According to PBEsol, Au5Sn in R32 (at 10 GPa) has an electronic density of states near the Fermi level (within about 0.2 eV) of 0.253 states/eV per atom.

According to LDA, Y4AgGa in #123 has an electronic density of states near the Fermi level (within about 0.2 eV) of 1.243 states/eV per atom.

At the LDA level, Cu2Ta3 in #164 shows an electronic density of states near the Fermi level (within about 0.2 eV) of 0.709 states/eV per atom.

According to WC, PtAu2Zn in #119 has an electronic density of states near the Fermi level (within about 0.2 eV) of 0.250 states/eV per atom and a mean Fermi speed of 10.40 10⁵ m/s.

According to r2SCAN, CaPdN in P4/mmm has an electronic density of states near the Fermi level (within about 0.2 eV) of 0.511 states/eV per atom, a mean Fermi speed of 4.993 10⁵ m/s, an isotropically averaged Drude plasma energy of 4.802 eV, an intraband plasma energy for polarisation parallel to the basal plane of 1.860 eV, a Drude plasma energy ħω_p along the c axis of 7.891 eV and an orientationally averaged ρλ figure of merit of 11.55 10⁻¹⁶ Ω m².

At the PBEsol level, CuGeP2 in #122 ((001) plane strained biaxially by +1%) shows an electronic density of states near the Fermi level (within about 0.2 eV) of 0.488 states/eV per atom, an E_strained − E_unstrained of 1.050 meV per atom and a direction-averaged in-plane stress σ_ip (positive for tension) of 0.957 GPa.

According to PBEsol, MnIrRhSn in #47 (using the MnCoIrSn cell parameters) has an electronic density of states near the Fermi level (within about 0.2 eV) of 0.634 states/eV per atom, a mean Fermi speed of 3.388 10⁵ m/s, a spin polarization near the Fermi level of 32.08 % and a largest local spin magnetic moment μ_spin of 3.535 μ_B.

According to BEEF-vdW, MoGe in P213 has an electronic density of states near the Fermi level (within about 0.2 eV) of 0.772 states/eV per atom.

At the LDA level, NaRhF6 in #148 ((0001) plane strained biaxially by -2.4%) shows an electronic density of states near the Fermi level (within about 0.2 eV) of 0.846 states/eV per atom, a spin polarization near the Fermi level of -99.80 % and a largest local spin magnetic moment μ_spin of 1.152 μ_B.

At the r2SCAN level, Sr2Ag in I4/mcm shows an electronic density of states near the Fermi level (within about 0.2 eV) of 0.805 states/eV per atom, an isotropically averaged Drude plasma energy of 3.626 eV, an intraband plasma energy for polarisation parallel to the basal plane of 3.627 eV, a Drude plasma energy ħω_p along the c axis of 3.624 eV, an orientationally averaged ρλ figure of merit of 19.96 10⁻¹⁶ Ω m² and an ab-plane ρ × λ of 19.98 10⁻¹⁶ Ω m².

According to LDA, YMn2Ga2C in P4/mmm (-3% uniaxial strain along [100]) has an electronic density of states near the Fermi level (within about 0.2 eV) of 0.653 states/eV per atom, a spin polarization near the Fermi level of -19.15 % and a largest local spin magnetic moment μ_spin of 1.185 μ_B.

At the r2SCAN level, Rh3Pt in #65 shows an electronic density of states near the Fermi level (within about 0.2 eV) of 1.468 states/eV per atom, a mean Fermi speed of 4.209 10⁵ m/s, an isotropically averaged Drude plasma energy of 8.984 eV, an orientationally averaged ρλ figure of merit of 3.548 10⁻¹⁶ Ω m² and an energy difference ΔE with respect to the I4/mmm phase of 14.36 meV per atom.

At the HSE06 level, NbIr3 in Pm-3m (+3% uniaxial strain along [110], other dimensions held) shows an electronic density of states near the Fermi level (within about 0.2 eV) of 0.248 states/eV per atom, a mean Fermi speed of 7.925 10⁵ m/s, an E_strained − E_unstrained of 26.28 meV per atom and a σ_uniaxial (tensile > 0) of 18.27 GPa.

At the HSE06 level, Cr6PdPtN2 in Fm-3m (+2.25% shear strain between [001] and [110]) shows an electronic density of states near the Fermi level (within about 0.2 eV) of 0.304 states/eV per atom, a spin polarization near the Fermi level of 15.19 %, a largest local spin magnetic moment μ_spin of 2.023 μ_B, an E_strained − E_unstrained of -341.4 meV per atom and a shearing stress (τ) of 3.292 GPa.

At the r2SCAN+SOC level, MoRh6Sn in #123 shows an electronic density of states near the Fermi level (within about 0.2 eV) of 0.640 states/eV per atom.

According to PBEsol, In3P2As in #164 (-0.5% strain applied along the [0001] axis) has an electronic density of states near the Fermi level (within about 0.2 eV) of 0.470 states/eV per atom, an isotropically averaged Drude plasma energy of 6.275 eV, an intraband plasma energy for polarisation parallel to the basal plane of 6.258 eV, a Drude plasma energy ħω_p along the c axis of 6.309 eV, an orientationally averaged ρλ figure of merit of 10.70 10⁻¹⁶ Ω m² and an ab-plane ρ × λ of 10.91 10⁻¹⁶ Ω m².

According to r2SCAN, CaAuZn2Ge in #107 has an electronic density of states near the Fermi level (within about 0.2 eV) of 0.299 states/eV per atom.

According to HSE06, Hf2VPt in #225 has an electronic density of states near the Fermi level (within about 0.2 eV) of 0.781 states/eV per atom, a spin polarization near the Fermi level of -31.38 % and a largest local spin magnetic moment μ_spin of 2.173 μ_B.

At the SOGGA11 level, TaCoGe in #186 (remark: doubtful: the average over energy may be far from the value at the Fermi level itself, and can even change the other way) shows an electronic density of states near the Fermi level (within about 0.2 eV) of 0.244 states/eV per atom.

According to vdW-DF, LuCu4Au in #216 has an electronic density of states near the Fermi level (within about 0.2 eV) of 0.538 states/eV per atom.

According to AM05, WFe2Ni in #123 (external pressure of 5 GPa) has an electronic density of states near the Fermi level (within about 0.2 eV) of 0.747 states/eV per atom, a mean Fermi speed of 2.754 10⁵ m/s, a spin polarization near the Fermi level of -48.06 % and a largest local spin magnetic moment μ_spin of 1.084 μ_B.

According to vdW-DF2, Fe3Rh4Ge in P4/mmm (at 8 GPa) has an electronic density of states near the Fermi level (within about 0.2 eV) of 0.854 states/eV per atom, a spin polarization near the Fermi level of -65.81 % and a largest local spin magnetic moment μ_spin of 3.059 μ_B.

At the HSE06 level, V4Cr in #166 shows an electronic density of states near the Fermi level (within about 0.2 eV) of 0.915 states/eV per atom.

According to PBEsol, PdCu2 in C2/m (at 2 GPa) has an electronic density of states near the Fermi level (within about 0.2 eV) of 0.351 states/eV per atom.